Simulation summary

TiTe₂(0001) (P-3m1)/Ga₂AsP(100) (P-4m2) [zincblende (110)]
functional: r2SCAN+rVV10
remark: this method failed a lab check: work of separation
work of separation: 0.248 J m⁻²

Li(100) (Im-3m)/LuIr₂(100) (Fd-3m), lattice match 3
functional: r2SCAN+rVV10
work of separation: 2.72 J m⁻²
shortest film–substrate distance: 2.58 Å
contact potential Vc: -1.79 eV

MoTe₂(0001) (P6₃/mmc)/Ca₂GeO₄(101) (Pnma)
functional: r2SCAN+rVV10
work of separation: 0.370 J m⁻²
shortest film–substrate distance: 3.08 Å
dipole-induced potential shift at the interface: 0.566 eV

LaB₆(111) (Pm-3m)/MgMoN₂(10-10) (P6₃/mmc), lattice match 2
functional: r2SCAN+rVV10
shortest film–substrate distance: 2.11 Å
dipole-induced potential shift at the interface: 0.220 eV

Ta₂O₅(111) (C2/c)/BaSiF₆(10-10) (R-3m)
functional: r2SCAN+rVV10
work of separation: 0.722 J m⁻²
shortest film–substrate distance: 2.28 Å
dipole-induced potential shift at the interface: 0.793 eV

AlGaP (Al fraction 0.5)/GaP interface, pseudomorphic on GaP(001)
functional: HSE06 with spin–orbit coupling
conduction-band offset (GaP minus Al₀.₅Ga₀.₅P): 0.299 eV
valence-band offset (Al₀.₅Ga₀.₅P minus GaP): -0.294 eV
computed bandgap of Al₀.₅Ga₀.₅P: 2.21 eV
computed bandgap of GaP: 2.22 eV

Ir₃Ru gate on a-Al₂O₃
functional: r2SCAN
remark: a learned potential made the glass
metal work function after separation from the dielectric: 4.95 eV
work per unit area to separate the interface without relaxation: 1.55 J m⁻²

Cr₂AlC(0001) (P6₃/mmc)/Cr₅B₃(112) (I4/mcm)
functional: r2SCAN+rVV10
work of separation: 5.71 J m⁻²
shortest film–substrate distance: 1.99 Å
contact potential Vc: -0.277 eV

P6/mmm TaB2(0001) on Pnma LaGaO3(110)
functional: r2SCAN+rVV10
shortest film–substrate distance: 1.92 Å
dipole-induced potential shift at the interface: 1.45 eV

I41/amd Mo2N(001) on R-3m AgScO2(01-12)
functional: r2SCAN+rVV10
remark: this method failed a lab check: work of separation
work of separation: 1.60 J m⁻²

CoSi(111) (P2₁3)/K₃Bi(0001) (P6₃/mmc) stack
functional: r2SCAN+rVV10 with HSE06 band edges
remark: this method failed a lab check: a barrier's change between two metals on one substrate
Schottky barrier height for electrons: -0.647 eV
Schottky barrier height for holes: 0.817 eV

FePt(101) (P4/mmm)/AlF₃(0001) (R-3c) stack
functional: r2SCAN+rVV10 with HSE06 band edges
remark: this method failed a lab check: a barrier's change between two metals on one substrate
Schottky barrier height for electrons: 3.70 eV
Schottky barrier height for holes: 7.05 eV

monolayer PtSe2 on CoSi2(111)
functional: r2SCAN+rVV10 with HSE06 band edges
remark: this method failed a lab check: a barrier's change between two contacts, against spectra
Schottky barrier height for electrons: 0.844 eV
Schottky barrier height for holes: 0.897 eV

ScAl₃(110) (Pm-3m)/RbDyS₂(10-14) (R-3m) stack
functional: r2SCAN+rVV10 with HSE06 band edges
remark: this method failed a lab check: a barrier's change between two metals on one substrate; 4f levels left out
Schottky barrier height for electrons: 0.499 eV
Schottky barrier height for holes: 2.64 eV

Ag(100) (Fm-3m)/HfSiO₄(110) (I4₁/amd)
functional: r2SCAN+rVV10
remark: this method failed a lab check: work of separation
work of separation: 0.559 J m⁻²

tetragonal Cu₃SnTe₄ [No. 121]
functional: r2SCAN+rVV10
net magnetic moment μ: 0.00 μ_B/atom

Co₂FeSi(110) (Fm-3m)/BaTiO₃(110) (P4mm) stack
functional: r2SCAN+rVV10 with HSE06 band edges
remark: this method failed a lab check: a barrier's change between two metals on one substrate
Schottky barrier height for electrons: 0.0692 eV
Schottky barrier height for holes: 3.22 eV

AlN(0001)A (P6₃mc)/HfO₂(111) (Fm-3m)
functional: r2SCAN+rVV10
shortest film–substrate distance: 1.81 Å

tetragonal Ba₃Hf₂O₇ [No. 139]
functional: r2SCAN
net magnetic moment μ: 0.00 μ_B/atom

Ag(111) (Fm-3m)/ScAl₃C₃(0001) (P6₃/mmc)
functional: r2SCAN+rVV10
shortest film–substrate distance: 2.73 Å
dipole-induced potential shift at the interface: 2.12 eV

As₂Se₃(010) (P2₁/c)/Sr₂NBr(10-14) (R-3m)
functional: r2SCAN+rVV10 with HSE06 band edges
valence-band offset (As₂Se₃ minus Sr₂NBr): -0.753 eV
conduction-band offset (As₂Se₃ minus Sr₂NBr): -1.67 eV

InGaO₃(0001) (P6₃/mmc)/YPO₄(110) (I4₁/amd), lattice match 2
functional: r2SCAN+rVV10
work of separation: 1.22 J m⁻²
shortest film–substrate distance: 1.90 Å
dipole-induced potential shift at the interface: -0.135 eV

ZnTe(110) (F-43m)/ZrO₂(001) (P4₂/nmc), lattice match 2
functional: r2SCAN+rVV10
work of separation: 0.323 J m⁻²
shortest film–substrate distance: 2.00 Å
dipole-induced potential shift at the interface: 0.0488 eV

RbBr(110) (Fm-3m)/MgAl₂O₄(110) (Fd-3m)
functional: r2SCAN+rVV10 with HSE06 band edges
valence-band offset (RbBr minus MgAl₂O₄): 0.495 eV
conduction-band offset (RbBr minus MgAl₂O₄): -1.41 eV